Crystal, System, Method, Remark, Energy required to desorb the gaseous product [eV]
α-cristobalite SiO2(101) with 4.9 single silanols per nm², "reaction Ga-O-H* + SiH(NMe2)3 → Ga-O-SiH(NMe2)2* + HNMe2 (next cycle's ligand exchange; following O-H* + GaMe3 → O-GaMe2* + CH4 and then O-GaMe2* + H2O → O-GaMe(OH)* + CH4 and then O-GaMe(OH)* + H2O → O-Ga(OH)2* + CH4; the grafted Ga is bonded to one O and one OH of the surface), 1.63 nm² cell", r2SCAN+rVV10, not checked against measurements; includes a rearrangement after desorption; the by-product is still bonded; the starting surface has a lower form, -0.32